Calculated properties

Q: What does r²SCAN+rVV10 give for K3Ce3ThSe8 (R-3m, rhombohedral)?
A: The effective mass of electrons is 17.00 m₀.

Q: What does r²SCAN+U give for Ca2DyUO6 (R3, rhombohedral)?
A: The effective mass of electrons is 6.70 m₀.